First-principles data

crystal  system  method  net spin on all the Al atoms [electrons]  net spin on all the Cu atoms [electrons]  net spin on all the O atoms [electrons]
sapphire (Al2O3)  Al-site Cu (Cu_Al), spin-1 center in the 0 charge state, symmetry close to C3  HSE06  0.00  1.08  0.92